Calculated properties

fluorinated monoclinic HfO2(001) surface with 7.6 bridging F atoms per nm², C atom (in C6H15O3Si; bonded to 2 H, O and C; one of 3 alike) of reacted Si(OEt)4 (split into C6H15O3Si (on Hf and O) and C2H5O (on Hf)), 0.95 nm⁻² coverage | HSE06 ΔSCF on r2SCAN+rVV10 geometries (remark: not checked against measurements; one of several forms of this termination; the surface is metastable, as it has a lower form; other products may be lower) | C 1s binding energy shift relative to the C bonded to 2 H, O and C in Si(OEt)4 vapor: 0.21 eV
hydroxyl-free, siloxane-reconstructed α-quartz SiO2(0001) surface, C atom (in C3H8N; bonded to 3 H and C) of the adsorbed product of the step Hf(NEtMe)4 → Hf(NEtMe)3* + NEtMe*, 0.70 nm⁻² coverage | r2SCAN ΔSCF on r2SCAN+rVV10 geometries (remark: not checked against measurements; the product may have lower forms) | C 1s binding energy shift relative to C bonded to 3 H and one C in gas-phase Hf(NEtMe)4: 0.78 eV | initial-state component of the C 1s core-level binding energy shift, referenced to C bonded to 3 H and C in isolated gas-phase Hf(NEtMe)4: 1.43 eV | final-state relaxation contribution to the C 1s BE shift with respect to the C atom bonded to 3 H and C in the gas-phase tetrakis(ethylmethylamido)hafnium molecule: -0.65 eV
hydroxylated α-Al2O3(0001), with 15.3 bridging OH per nm², C atom (bonded to 2 H, N and C) of intact adsorbed AlH3(NEtMe2), coverage 0.73 per nm² | PBEsol ΔSCF on r2SCAN+rVV10 geometries (remark: not checked against measurements) | core-level C 1s binding-energy shift (relative to C bonded to 2 H, N and C in gaseous AlH3(NEtMe2)): -1.18 eV
monoclinic gallium(III) oxide, pair made of C on the O site and Be on the Ga site, charge +1, on the O site with 3 Ga at 1.84 to 1.94 Å and the Ga site with 4 O at 1.84 to 1.87 Å, atom: C with 1 O at 1.28 Å, 1 Be at 1.68 Å and 1 Ga at 2.04 Å, part of the defect | HSE06 ΔSCF on r2SCAN geometries (remark: such values missed their lab check) | C 1s core-level binding energy shift relative to interstitial C in charge state +4: -6.61 eV